r2SCAN gives La7Co2In3 (space group Cmmm) a formation energy from the elements of -0.34 eV per atom.

r2SCAN gives K3BP2 (space group C2/c, No. 15) a shear elastic modulus of 9 GPa and an E of 23 GPa.